DFT results

Q: What does rev-vdW-DF2 give for MoBr4* on Si-terminated tetragonal MoSi2(112) with Cl* preadsorbed at 8.1 nm⁻² (1.24 nm² surface supercell) (remark: the surface itself rearranges; the layer has a lower arrangement that the search missed; may include a further rebuilding of the surface)?
A: The d_max(Mo-Br) within the adsorbate is 2.40 angstrom.